DFT results

WC run on ordered V4Mo0.5W0.5Al (space group I4/mmm, #139) (remark: doubtful: it includes the strain energy of another functional's geometry) finished: energy of mixing from V4MoAl and V4WAl in the P4/mmm structure = 0.826 meV/atom